First-principles data

[DFT-r2SCAN] Cu2ScO4 (I41/a): ab-plane effective electron mass = 1.6 m_e, electron effective mass along [001] = 3.0 m_e
[r2SCAN+rVV10] C12H18N2O2 (P21/c): effective electron mass at 3° to the a* axis = 8.1 m_e, electron effective mass along the b axis = 19 m_e, me* (3° from [001]) = 20 m_e